First-principles data

[HSE06] MoPd3 (Pmmn) (remark: without LO-TO splitting): highest Γ-point phonon frequency = 236 cm-1
[HSE06] KHS (P21/m) (remark: without LO-TO splitting): highest Γ-point phonon frequency = 2678 cm-1
[HISS] HfGa2Al3 (P-4m2, tetragonal) (remark: without LO-TO splitting): highest Γ-point phonon frequency = 350 cm-1
[PET-OMat-S (machine-learned potential)] ordered Ga0.8Al0.2Sb0.8As0.2 (Imm2, orthorhombic) (remark: without LO-TO splitting): highest Γ-point phonon frequency = 329 cm-1
[PBEsol] TaMoGe2Si2 (Amm2, orthorhombic) (remark: without LO-TO splitting): highest Γ-point phonon frequency = 349 cm-1
[HSE06] ordered Ga0.6Al0.4As0.2Sb0.8 (Imm2, orthorhombic) (remark: without LO-TO splitting): highest Γ-point phonon frequency = 350 cm-1
[PET-OMat-S (machine-learned potential)] CuAgZnSiTe4 (I-4) (remark: without LO-TO splitting): highest Γ-point phonon frequency = 327 cm-1
[HSE06] Al4N3Sb (Pm) (remark: without LO-TO splitting): highest Γ-point phonon frequency = 819 cm-1
[LDA] Sr2RuN2 (I4/mmm) (remark: without LO-TO splitting): highest Γ-point phonon frequency = 824 cm-1
[AM05] NaAgLiSb (P6_3mc, hexagonal), +1% biaxial strain parallel to (0001) (remark: without LO-TO splitting): highest Γ-point phonon frequency = 315 cm-1
[r2SCAN] ScY2N3 (Immm, orthorhombic) (remark: without LO-TO splitting): highest Γ-point phonon frequency = 537 cm-1
[r2SCAN] Cu3WAs2 (P-4m2, tetragonal) (remark: without LO-TO splitting): highest Γ-point phonon frequency = 248 cm-1
[r2SCAN] Li3Sc3Ag3Al2Ga (Imm2) (remark: without LO-TO splitting): highest Γ-point phonon frequency = 398 cm-1
[PBEsol] La2PbSnO6 (R-3) (remark: without LO-TO splitting): highest Γ-point phonon frequency = 589 cm-1
[MACE-MPA-0 (machine-learned potential)] ZrVNbN3 (P3m1, trigonal), with the lattice vectors of ZrTiNbN3 (remark: without LO-TO splitting): highest Γ-point phonon frequency = 459 cm-1
[r2SCAN] BaNiSnSb (Cmcm, orthorhombic) (remark: without LO-TO splitting): highest Γ-point phonon frequency = 202 cm-1
[PET-MAD-S 1.6 (machine-learned potential)] alpha-Hf, +0.5% biaxial strain parallel to (10-10) (remark: without LO-TO splitting): highest Γ-point phonon frequency = 106 cm-1
[HISS] LaPtAsO6 (P312) (remark: without LO-TO splitting): highest Γ-point phonon frequency = 770 cm-1
[PBEsol] RhCu2Ga (P4/mmm, tetragonal), under uniaxial strain of +3% in the [110] direction, other dimensions fixed (remark: without LO-TO splitting): highest Γ-point phonon frequency = 236 cm-1
[SevenNet-0 (machine-learned potential)] Ba3MgO (Pm-3m, cubic), -2% biaxial strain parallel to (001) (remark: without LO-TO splitting): highest Γ-point phonon frequency = 173 cm-1
[PET-OMat-S (machine-learned potential)] Ta2Nb2CN (P3m1), +2% biaxial strain in the (11-20) plane (remark: without LO-TO splitting): highest Γ-point phonon frequency = 615 cm-1
[r2SCAN] GaAlBiSb (Cc), +4.5% shear strain between [001] and [010] (remark: without LO-TO splitting): highest Γ-point phonon frequency = 311 cm-1
[r2SCAN] InAu2AsS4 (P1, triclinic), P = 4 GPa (remark: without LO-TO splitting): highest Γ-point phonon frequency = 375 cm-1
[r2SCAN+D3(BJ)] SiTe2 (Ibam, orthorhombic), -1.5% biaxial strain parallel to (001) (remark: without LO-TO splitting): highest Γ-point phonon frequency = 413 cm-1
[SevenNet-0 (machine-learned potential)] HfTiNi6 (Cmmm) (remark: without LO-TO splitting): highest Γ-point phonon frequency = 261 cm-1
[AM05] LaAlF6 (Fm-3m) (remark: without LO-TO splitting): highest Γ-point phonon frequency = 613 cm-1
[r2SCAN+D3(BJ)] LiHg2AlSe4 (I-4, tetragonal) (remark: without LO-TO splitting): highest Γ-point phonon frequency = 378 cm-1
[rVV10] InSeI (C2/m, monoclinic) (remark: doubtful: it relaxed to a cell whose proportions differ from the given one's by over 8%; without LO-TO splitting): highest Γ-point phonon frequency = 205 cm-1
[PBEsol] ordered Ga0.8Al0.2P0.8As0.2 (I-4m2, tetragonal) (remark: without LO-TO splitting): highest Γ-point phonon frequency = 447 cm-1
[HSE06] NbCr3 (Immm, orthorhombic), with the lattice vectors of VCr3 (remark: without LO-TO splitting): highest Γ-point phonon frequency = 408 cm-1
[PET-OMat-S (machine-learned potential)] Zr3CuGa5 (P-62m, hexagonal) (remark: without LO-TO splitting): highest Γ-point phonon frequency = 222 cm-1
[PBEsol] BeZnSi2Sb4 (I-4) (remark: without LO-TO splitting): highest Γ-point phonon frequency = 477 cm-1